Compound; Space group; Theory; Lattice constant a [Å]; Density [g/cm³]; Mean distance to the nearest neighbour [Å]
Mg3Y; Pm-3m; r²SCAN; 4.666; 2.646; 3.299